First-principles data

formula  symmetry  system  functional  remark  result  experiment
TiMoSiGe  Pmm2  -  r2SCAN  -  near-Fermi-level density of states (DOS, window half-width ≈ 0.4 eV) 0.569 states/eV per atom  -
Si3GeSn2  P3m1  Pb incorporated on the Si sublattice (PbSi) (site 5 of 6), 1 in 18  TM  -  near-Fermi-level density of states (DOS, window half-width ≈ 0.4 eV) 0.193 states/eV per atom  -
Pb2CoWO6  C2/m  -  PBEsol  not the ground state  near-Fermi-level density of states (DOS, window half-width ≈ 0.4 eV) 0.337 states/eV per atom; spin polarization near E_F -93.95 %; maximum site-projected spin moment 2.572 μ_B  -
Ta2NbVN4  Pmm2  P incorporated on the N sublattice (P_N) (next to 1 Nb, 3 Ta and 2 V), 1 in 16  MS1  -  near-Fermi-level density of states (DOS, window half-width ≈ 0.4 eV) 0.126 states/eV per atom  -
L12 FePd3  -  -  HSE12s  -  near-Fermi-level density of states (DOS, window half-width ≈ 0.4 eV) 0.380 states/eV per atom; spin polarization near E_F -31.13 %; maximum site-projected spin moment 3.996 μ_B  ordered moment 3 μB (Cu3Au (L1_2) type, ordered, for Fe, extrapolated to 0 K, neutron diffraction and magnetization)
NbW2SnS8  P3m1  Bi incorporated on the W sublattice (BiW) (site 2 of 2), 1 in 6  r2SCAN  -  near-Fermi-level density of states (DOS, window half-width ≈ 0.4 eV) 0.315 states/eV per atom  -
Nb  Im-3m  Ba substituting for Nb, 12.5% Ba  WC  -  near-Fermi-level density of states (DOS, window half-width ≈ 0.4 eV) 1.273 states/eV per atom  -
CrFe4Rh  F-43m  neutral vacant Fe site (VFe), 24-atom cell  PBEsol  doubtful  near-Fermi-level density of states (DOS, window half-width ≈ 0.4 eV) 1.052 states/eV per atom; spin polarization near E_F 7.02 %; net μ_spin per cell 20.35 μ_B; maximum site-projected spin moment 2.365 μ_B  -
Ni3Cu2Al  P-3m1  -  LDA  -  near-Fermi-level density of states (DOS, window half-width ≈ 0.4 eV) 0.928 states/eV per atom  -
γ-Nb4N3  I4/mmm  -  r2SCAN+SOC  -  near-Fermi-level density of states (DOS, window half-width ≈ 0.4 eV) 0.376 states/eV per atom  -
Lu3TlC  Pm-3m  -  HSE12s  -  near-Fermi-level density of states (DOS, window half-width ≈ 0.4 eV) 0.109 states/eV per atom  -
CrRu2Pt3  Amm2  -  PBEsol  -  near-Fermi-level density of states (DOS, window half-width ≈ 0.4 eV) 1.066 states/eV per atom; energy relative to the composition-weighted average of CrRu5 and CrPt5 in their P-62m forms -15.86 meV/atom  -